First-principles data

| Formula | Space group | Case | Functional | Remark | Vacuum work function [eV] |
|---|---|---|---|---|---|
| (001) LaZrAs surface | #129 | 8.2 Å thick layer | PBEsol | - | 2.63 |
| (010) BaPt$_{2}$InSn surface | #11 | 4.7 Å thick layer | r2SCAN+SOC | - | 3.01 |
| Sn$_{5}$S$_{6}$Se$_{4}$ | - | As$_{\mathrm{S}}$ defect (site 2 of 3) in a sheet, on 1 of 12 sublattice sites | r2SCAN | - | 6.34 |
| (001) MgAgCu surface | #129 | 10.0 Å thick layer | LDA | - | 4.51 |
| Rb2TaCl6 | Fm-3m | (111) surface, 17.2 Å film | r2SCAN | - | 3.33 |
| (100) TiRu$_{4}$Ge$_{3}$ surface | #139 | 6.4 Å thick layer | PBEsol | - | 4.78 |
| (110) VTc surface | #221 | 10.6 Å thick layer | HSE06 | - | 4.73 |
| (010) SrZnSn$_{2}$ surface | #11 | 6.8 Å thick layer | HISS | - | 4.12 |
| TiZn3 | - | (0001) film, about 8 Å thick, with Ag for the outermost Zn | r2SCAN | - | 4.64 |
| (010) Sc$_{5}$ZrRh$_{6}$ surface | #65 | 6.7 Å thick layer | r2SCAN+rVV10 | - | 4.09 |
| (11$\bar{2}$0) La$_{2}$CoCuO$_{6}$ surface | #148 | 5.5 Å thick layer | r2SCAN | - | 5.36 |
| (010) Mg$_{2}$LaPd surface | #63 | 10.4 Å thick layer | r2SCAN+SOC | - | 2.76 |
| (10$\bar{1}$0) La$_{3}$Pd$_{2}$NiSn$_{3}$ surface | #189 | 13.1 Å thick layer | r2SCAN | - | 2.66 |
| (100) Ti$_{2}$NbCN$_{2}$ surface | #107 | 6.1 Å thick layer | BLYP | - | 2.83 |
| (110) Y$_{2}$IrIn surface | #123 | 9.7 Å thick layer | r2SCAN | - | 3.45 |
| WMoSeTe$_{3}$ | - | neutral V$_{\mathrm{W}}$ defect in a sheet, simulation box of 36 atoms | rMS-RPBEl | doubtful | 4.56 |
| (100) MnFe$_{2}$Ni$_{3}$ surface | #12 | 11.1 Å thick layer | SOGGA | - | 4.19 |
| (100) BaMgAu$_{2}$Ga surface | #119 | 6.6 Å thick layer | PBEsol | - | 3.28 |
| CsMo$_{3}$Te$_{3}$ | - | (10$\bar{1}$0)-oriented slab, slab thickness of about 9 Å | PBEsol | doubtful | 2.86 |
| (100) β-WB surface | - | 6.3 Å thick layer | r2SCAN | - | 4.79 |
| V9W | P21/m | (010) surface, 8.4 Å film | PBEsol | - | 4.87 |
| Au6CuSn12 | R-3 | (0001) surface, 7.6 Å film | r2SCAN | - | 4.33 |
| (010) Fe$_{11}$Si surface | #65 | 17.7 Å thick layer | PBEsol | - | 5.17 |
| (10$\bar{1}$0) Zr$_{3}$CoNi$_{2}$Al$_{3}$ surface | #189 | 17.6 Å thick layer | r2SCAN | - | 3.73 |